Computed values

- NaCl-type GaN with 16.7% Zn and 8.33% Ta substitution on the cation sublattice, zero pressure, one Ga$_{36}$Zn$_8$Ta$_4$N$_{48}$ SQS: r2SCAN+rVV10 volume per cation site 19.33 Å³
- polar o-ZrO$_2$ with 6.25% of the cations replaced by Sc and 1.56% of the O sites left vacant as compensation, (111) film with ε$_{xx}$ = ε$_{yy}$ = +3% in the film plane, one Zr$_{30}$Sc$_2$O$_{63}$ SQS supercell, homogeneous reversal via space group Pbcm, O atoms traversing the cation planes: r2SCAN+rVV10 (remark: the polar phase is strongly distorted) volume per cation site (at the transition state) 34.57 Å³, calculated band gap (at the transition state) 3.73 eV
- O-substituted wurtzite AlN (anion-site fraction 6.25%) with compensating cation vacancies (cation-site fraction 2.08%), stress-free conditions, Al$_{47}$N$_{45}$O$_3$ computational cell, concerted polarization reversal of the whole cell via the layered hexagonal geometry: r2SCAN+rVV10 volume per cation site (at the transition state) 19.55 Å³, c/a ratio (at the transition state) 1.304, calculated band gap (at the transition state) 3.95 eV
- polar orthorhombic (Pca21) HfO2, clamped to the polar phase's (011) plane at -2% biaxial strain, in its own lowest orientation: r2SCAN+rVV10 volume per cation site 32.37 Å³, mean in-plane stress (positive if tensile) -8.4 GPa
- Si-doped polar orthorhombic (Pca2_1) HfO$_2$ with Si on 6.25% of the cation sites and uncompensated vacancies on 1.56% of the O sites, zero external stress, single Hf$_{30}$Si$_2$O$_{63}$ SQS cell, concerted ferroelectric switching via tetragonal geometry: r2SCAN+rVV10 (remark: the tetragonal structure is distorted) volume per cation site (at the transition state) 33.10 Å³, calculated band gap (at the transition state) 1.93 eV
- polar o-ZrO$_2$ with 6.25% of the cations replaced by Mn and 3.12% of the O sites left vacant as compensation, zero pressure, one Zr$_{30}$Mn$_2$O$_{62}$ SQS: r2SCAN+rVV10 volume per cation site 33.95 Å³, mean polar displacement of the anions from their fluorite sites 0.266 Å, net spin moment of the cell (from a start with parallel spins) 10 μB
- polar orthorhombic (Pca21) ZrO2 with Ca on 3.12% of the cation sites and compensating vacancies on 1.56% of the O sites, (001) film at +1% biaxial strain, one quasi-random Zr31CaO63 cell: r2SCAN+rVV10 volume per cation site 34.54 Å³, mean polar displacement of the anions from their fluorite sites 0.266 Å, mean in-plane stress (positive if tensile) 4.1 GPa
- ZrO$_2$ with the monoclinic P21/c structure, Be acceptors on 3.12% of the cation sublattice, O-site vacancies (1.56%) providing charge compensation, epitaxially strained to the (001) plane of the polar phase at 0% biaxial strain, in its own lowest-energy orientation, single Zr$_{31}$BeO$_{63}$ SQS: r2SCAN+rVV10 volume per cation site 34.90 Å³, mean in-plane stress (positive if tensile) 0.4 GPa
- layered hexagonal phase of GaN with a lutetium cation fraction of 16.7%, constrained to stay flat, epitaxially strained to the (0001) plane of the wurtzite phase at +1% biaxial strain, single Ga$_{40}$Lu$_8$N$_{48}$ SQS: r2SCAN+rVV10 volume per cation site 23.25 Å³, c/a ratio 1.497, mean in-plane stress (positive if tensile) -13.2 GPa
- HfO$_2$ (polar orthorhombic, Pca2_1) co-doped with Gd on 12.5% and Ge on 6.25% of cation sites, with charge-compensating vacancies on 3.12% of the O sublattice, zero pressure, one Hf$_{26}$Gd$_4$Ge$_2$O$_{62}$ SQS: r2SCAN+rVV10 volume per cation site 33.94 Å³, mean polar displacement of the anions from their fluorite sites 0.235 Å
- wurtzite GaN with compensating vacancies on 2.08% of the cation sites and compensating vacancies on 2.08% of the N sites, stress-free, Ga47N47 cell, uniform polarization reversal through the layered hexagonal structure: r2SCAN+rVV10 volume per cation site (at the transition state) 22.21 Å³, c/a ratio (at the transition state) 1.415, calculated band gap (at the transition state) 1.02 eV
- Ti-doped polar orthorhombic ZrO$_2$ (Pca2₁) with Ti on 25% of cation sites, stress-free, one Zr$_{24}$Ti$_8$O$_{64}$ SQS, most favourable unconstrained ferroelectric reversal path identified in a cell of 32 f.u.: r2SCAN+rVV10 volume per cation site (at the transition state) 34.87 Å³, calculated band gap (at the transition state) 3.64 eV
- layered hexagonal phase of Al$_{0.75}$Sc$_{0.25}$N with an yttrium cation fraction of 16.7%, constrained to stay flat, epitaxially strained to the (0001) plane of the wurtzite phase at -1% biaxial strain, single Al$_{28}$Sc$_{12}$Y$_8$N$_{48}$ SQS: r2SCAN+rVV10 volume per cation site 22.34 Å³, c/a ratio 1.413, mean in-plane stress (positive if tensile) -23.8 GPa
- layered hexagonal (held flat) AlN with Lu on 16.7% of the cation sites, clamped to the wurtzite phase's (0001) plane at -2% biaxial strain, one quasi-random Al40Lu8N48 cell: r2SCAN+rVV10 volume per cation site 20.17 Å³, c/a ratio 1.500, mean in-plane stress (positive if tensile) -40.9 GPa
- tetragonal (P42/nmc) Hf0.5Zr0.5O2 with Fe on 18.8% of the cation sites and compensating vacancies on 4.69% of the O sites, stress-free, one quasi-random Hf13Zr13Fe6O61 cell: r2SCAN+rVV10 (remark: the tetragonal cell is distorted, and is tetragonal only on average) volume per cation site 32.93 Å³, net spin moment of the cell (from a start with parallel spins) 30 μB
- wurtzite AlN with Ca on 4.17% of the cation sites and Ti on 4.17% of the cation sites, stress-free, one quasi-random Al44Ca2Ti2N48 cell, lowest unconstrained path found for polarization reversal in 48 formula units: r2SCAN+rVV10 volume per cation site (at the transition state) 21.76 Å³, c/a ratio (at the transition state) 1.606, calculated band gap (at the transition state) 2.80 eV